Computed values

* Ni5In3 [Cmmm]: r2SCAN longest center-to-vertex distance in the Ni coordination polyhedron 2.828 angstrom
* Co21NiPt2 [Immm]: PBEsol longest center-to-vertex distance in the Ni coordination polyhedron 2.490 angstrom
* Hf2Co3Ni4 [C2/m, monoclinic], under biaxial strain of -2.4% in the (010) plane: r2SCAN longest center-to-vertex distance in the Ni coordination polyhedron 2.802 angstrom, strain along the (010) plane normal 2.216 %
* MoIrNi [P21/m, monoclinic], under biaxial strain of -1% in the (001) plane: r2SCAN longest center-to-vertex distance in the Ni coordination polyhedron 2.810 angstrom, strain along the (001) plane normal 1.022 %
* Ru5NiSi6 [C2/m], +2% uniaxial strain along [010]: r2SCAN longest center-to-vertex distance in the Ni coordination polyhedron 2.509 angstrom, average transverse strain -0.693 %
* NiSe2 [C2/m], +1.2% biaxial strain in the (001) plane: r2SCAN longest center-to-vertex distance in the Ni coordination polyhedron 2.536 angstrom, strain along the (001) plane normal -1.215 %
* Fe7Ni3 [C2/m, monoclinic], [001] axis strained uniaxially by +2%: PBEsol longest center-to-vertex distance in the Ni coordination polyhedron 2.555 angstrom, average transverse strain -0.549 %
* Ni2Se [Cmcm, orthorhombic], [001] axis strained uniaxially by +1%: r2SCAN+rVV10 longest center-to-vertex distance in the Ni coordination polyhedron 2.524 angstrom, average transverse strain -0.309 %
* IrNiCu2 [C2/m], +1% biaxial strain in the (100) plane: r2SCAN longest center-to-vertex distance in the Ni coordination polyhedron 2.593 angstrom, strain along the (100) plane normal -0.742 %
* LaNiO3 [Imma, orthorhombic], under biaxial strain of -3% in the (001) plane: r2SCAN longest center-to-vertex distance in the Ni coordination polyhedron 1.929 angstrom, strain along the (001) plane normal 2.956 %
* Gd2NiZn3 [Pmm2, orthorhombic], [010] axis strained uniaxially by +1.5%: PBEsol longest center-to-vertex distance in the Ni coordination polyhedron 2.519 angstrom, average transverse strain -0.540 %
* PdCo2Pt5Ni2 [P2/m, monoclinic], [100] axis strained uniaxially by -2%: r2SCAN longest center-to-vertex distance in the Ni coordination polyhedron 2.800 angstrom, average transverse strain 0.582 %
* Mn7Ni [Pmmm, orthorhombic]: PBEsol (remark: doubtful) longest center-to-vertex distance in the Ni coordination polyhedron 2.472 angstrom
* Sc2HfNiCu2Al3 [Amm2, orthorhombic], under biaxial strain of +2.4% in the (001) plane: r2SCAN longest center-to-vertex distance in the Ni coordination polyhedron 2.821 angstrom, strain along the (001) plane normal -2.007 %
* MnNiSeS [Pmm2], +2% uniaxial strain along [010]: r2SCAN+rVV10 longest center-to-vertex distance in the Ni coordination polyhedron 2.571 angstrom, average transverse strain -0.639 %
* TaCoNi2 [Amm2, orthorhombic], under biaxial strain of -1.5% in the (001) plane: r2SCAN longest center-to-vertex distance in the Ni coordination polyhedron 2.678 angstrom, strain along the (001) plane normal 1.248 %
* Ta2IrNi8 [C2/m, monoclinic], under biaxial strain of +0.75% in the (001) plane: r2SCAN longest center-to-vertex distance in the Ni coordination polyhedron 2.679 angstrom, strain along the (001) plane normal -0.749 %
* NiGe2 [C2/m, monoclinic], [100] axis strained uniaxially by +3%: r2SCAN longest center-to-vertex distance in the Ni coordination polyhedron 2.607 angstrom, average transverse strain -0.911 %
* Co2Ni2Cu3 [Imm2, orthorhombic]: PBEsol longest center-to-vertex distance in the Ni coordination polyhedron 2.505 angstrom
* Co7Ni5 [Pmm2, orthorhombic], [001] axis strained uniaxially by +3%: PBEsol longest center-to-vertex distance in the Ni coordination polyhedron 2.496 angstrom, average transverse strain -1.065 %
* CoNiZnO4 [Imma, orthorhombic], pressure: 5 GPa: PBEsol longest center-to-vertex distance in the Ni coordination polyhedron 2.004 angstrom, volume change -2.244 %
* Fe5Pt4Ni [Pmmm, orthorhombic], under biaxial strain of +3.6% in the (001) plane: PBEsol longest center-to-vertex distance in the Ni coordination polyhedron 2.759 angstrom, strain along the (001) plane normal -1.843 %
* NiAgCuAl [Pmmm], +1% biaxial strain in the (001) plane: r2SCAN longest center-to-vertex distance in the Ni coordination polyhedron 2.733 angstrom, strain along the (001) plane normal -1.129 %
* Ni3Fe [Pmmn, orthorhombic], under biaxial strain of -1% in the (001) plane: PBEsol longest center-to-vertex distance in the Ni coordination polyhedron 2.496 angstrom, strain along the (001) plane normal 0.858 %
* Ru2IrCo3Ni2 [Pmmm, orthorhombic], under biaxial strain of +1.5% in the (001) plane: PBEsol longest center-to-vertex distance in the Ni coordination polyhedron 2.584 angstrom, strain along the (001) plane normal -1.534 %
* Fe5PdNi6 [Cmmm, orthorhombic], [100] axis strained uniaxially by -4.5%: PBEsol longest center-to-vertex distance in the Ni coordination polyhedron 2.650 angstrom, average transverse strain 1.917 %
* Fe2Pt5Ni3 [C2/m], +2% uniaxial strain along [010]: PBEsol longest center-to-vertex distance in the Ni coordination polyhedron 2.752 angstrom, average transverse strain -0.754 %
* Co4NiCu5 [Cm, monoclinic], under biaxial strain of +2.4% in the (100) plane: PBEsol longest center-to-vertex distance in the Ni coordination polyhedron 2.596 angstrom, strain along the (100) plane normal -2.014 %
* VNi2Si [P21/m, monoclinic], pressure: 10 GPa: r2SCAN longest center-to-vertex distance in the Ni coordination polyhedron 2.702 angstrom, volume change -4.199 %
* NiAl3 [Pmmm, orthorhombic], under biaxial strain of +0.8% in the (001) plane: r2SCAN longest center-to-vertex distance in the Ni coordination polyhedron 2.805 angstrom, strain along the (001) plane normal -1.028 %
* Co2PtNi [Amm2, orthorhombic], under biaxial strain of -4.5% in the (100) plane: PBEsol longest center-to-vertex distance in the Ni coordination polyhedron 2.562 angstrom
* Ti5Pt3Ni2Ge5 [C2], at 5 GPa: HSE06 longest center-to-vertex distance in the Ni coordination polyhedron 2.449 angstrom, volume change -2.753 %